First-principles data

Calculations on one impact of a neutral 6.8 eV Xe atom on clean Pt(111) (45° off normal, 0 K slab, initial line of flight 1.37 and 0.74 Å from two Pt atoms of the top layer, depth z positive into the slab from the outermost host atom) with r2SCAN molecular dynamics (remark: one trajectory, not a mean) yield an E_kin,slab(t = 392.7 fs) of 1.11 eV.
With r2SCAN molecular dynamics, we obtain for one impact of a neutral 50 eV Ar atom on (100)-oriented Si slab with a 2×1 reconstruction and every dimer atom singly terminated by Cl (incident along the normal, on a line that passes 0.51 Å from Cl 1.9 Å above the top and 0.27 Å from Si at the top, slab at 0 K, depths below the host's highest atom, negative above it) (remark: one trajectory, not a mean) an E_kin,slab(t = 0.8 fs) of 0.00 eV, an E_kin,slab(t = 5 fs) of 0.00 eV, an E_kin,slab(t = 9.2 fs) of 0.01 eV, an E_kin,slab(t = 13.5 fs) of 0.35 eV, an E_kin,slab(t = 18.7 fs) of 8.32 eV and an E_kin,slab(t = 27.9 fs) of 35.20 eV.